Simulation summary

one antimony atom on an unsupported hexagonal BN monolayer with a 21.8° tilt boundary of five- and seven-membered rings, with B-B bonds / r²SCAN+rVV10 (remark: not checked against measurements) / barrier to pass through the sheet from where it lands (from above) 6.15 eV / barrier to pass through the sheet from where it lands (from below) 6.15 eV
1T-HfS2 monolayer, free-standing, with adjacent upper-face and lower-face S vacancies at minimum separation and one Sn atom / HSE06+rVV10 on r²SCAN+rVV10 geometries (remark: not checked against measurements; may not be converged; assumes that the spin changes freely; leaving the opening costs more) / barrier to pass through the sheet from where it lands 0.75 eV
one W atom on free-standing monolayer 1T-HfSe2 with two Se vacancies, one in each face and as close as they can be / rev-vdW-DF2 on r²SCAN+rVV10 geometries (remark: not checked against measurements; may not be converged; the empty opening is metastable; assumes that the spin changes freely) / barrier to pass through the sheet from where it lands 1.13 eV
lone cobalt (Co) atom on free-standing pristine monolayer 1H-WSe2, lattice stretched 6% in both in-plane directions / r²SCAN+rVV10 (remark: not checked against measurements; may not be converged; a trap on the path costs more to leave; assumes that the spin changes freely) / barrier to pass through the sheet from where it lands 0.16 eV
one Fe atom on a substrate-free GaS single layer with an isolated S vacancy in the uppermost S plane / HSE06+rVV10 on r²SCAN+rVV10 geometries (remark: not checked against measurements; a trap on the path costs more to leave; from below, a trap on the path costs more to leave; leaving the opening costs more) / barrier to pass through the sheet from where it lands (from above) 1.69 eV / barrier to pass through the sheet from where it lands (from below) 0.82 eV
single Ag adatom on suspended monolayer 1H (trigonal prismatic) MoS2 with one Mo site occupied by Re / r²SCAN+rVV10 (remark: not checked against measurements) / barrier to pass through the sheet from where it lands 5.30 eV
individual Sb atom on a free-standing 1H-MoSe2 membrane with a defect cut from its upper face by removing one Mo and three Se atoms bonded to it / r²SCAN+rVV10 (remark: not checked against measurements; leaving the opening costs more) / barrier to pass through the sheet from where it lands (from above) 0.96 eV / barrier to pass through the sheet from where it lands (from below) 0.88 eV
one Rh atom on free-standing monolayer h-BN with a six-atom hole (one ring) / r²SCAN+rVV10 (remark: not checked against measurements; the atom falls into the opening, which then holds it; leaving the opening costs more) / barrier to pass through the sheet from where it lands 0.00 eV